HSE06 predicts that Mg1 Y1 Zn1 (space group P-62m, hexagonal) has a formation energy of -0.12 eV per atom.
PBEsol predicts that Ni1 Ru5 (space group P-6m2, hexagonal) has an elastic constant C33 of 601.6 GPa, an elastic constant C44 of 151.3 GPa, a Voigt-Reuss-Hill Poisson ratio ν_VRH of 0.270, a polycrystalline P-wave velocity of 6.771 km/s, a speed of sound (shear waves, polycrystal) of 3.803 km/s and a Debye temperature from elastic constants of 536.8 K.
rev-vdW-DF2 predicts that 2H-WS₂ (uniaxial strain ∥ [11-20]: +2.25%) has an energy difference ΔE with respect to the unstrained lattice of 5.975 meV per atom and a tension-positive uniaxial stress of 4.731 GPa.
PET-OMAD-S (machine-learned potential) gives ZrGeO4 (space group I41/a) (at 5 GPa) an elastic constant C44 of 79.25 GPa, a Voigt-Reuss-Hill Poisson ratio ν_VRH of 0.327, a polycrystalline P-wave velocity of 7.671 km/s, a speed of sound (shear waves, polycrystal) of 3.886 km/s and a Debye temperature from elastic constants of 598.8 K.
HSE06 predicts that Li1 O1 (space group P4₂/mnm, tetragonal) has a lattice parameter a of 4.774 Å, a unit cell dimension c of 3.400 Å, a calculated density of 1.967 g/cc, an average nearest-neighbor distance of 1.693 Å, a minimum distance from Li to its nearest neighbors of 1.907 Å and a largest Li–ligand distance in the first coordination shell of 1.920 Å. As measured, Li1 O1 (hexagonal, P63/mmc) has a density of 2.31 g/cm³ (298 K).
PET-OMAD-S (machine-learned potential) predicts that Na3In3Se2S4 (space group C2/m) has a formation energy of -0.86 eV per atom.
HSE06 predicts that Au1 V2 (space group C2/m, monoclinic) (uniaxial strain ∥ [001]: -0.8%) has a mean atomic volume of 14.5 Å^3/atom.
PBEsol predicts that Na1 P1 Rb2 (space group P6₃/mmc, hexagonal) has an elastic constant C33 of 19.83 GPa, an elastic constant C44 of 10.40 GPa, a Voigt-Reuss-Hill Poisson ratio ν_VRH of 0.248, a polycrystalline P-wave velocity of 3.198 km/s, a speed of sound (shear waves, polycrystal) of 1.851 km/s and a Debye temperature from elastic constants of 190.8 K.
PBEsol predicts that Ag1 Sc1 Zn2 (space group F-43m, cubic) has a mean atomic volume of 16.2 Å^3/atom.
LDA gives Al1 Cu2 Ti1 (space group P4mm, tetragonal) a calculated E_gap of 0.00 eV.
PBEsol gives Al2 Pt3 Sc1 (space group P4/mmm, tetragonal) a formation energy of -1.07 eV per atom.
r2SCAN gives Cu4 Ni1 Ta1 (space group F-43m, cubic) a lowest optical phonon frequency at Γ (imaginary shown as negative) of 87.78 cm^-1.